Calculated properties

According to r2SCAN meta-GGA, the (21-31) surface of TlBa6Zr6TaO21 in R-3 has a surface formation energy of 1.12 J/m².
At the r2SCAN meta-GGA level, a (100) slab of Ti$_{4}$Fe$_{5}$Sb$_{4}$ in P$\bar{4}$3m shows a surface formation energy of 1.47 J/m².